{"compound": "MnAlF7 (manganese aluminum fluoride)", "space_group": "P21/c", "method": "r²SCAN+U", "remark": "the crystal is unstable", "reaction energy for F2 evolution [eV per molecule]": 1.93}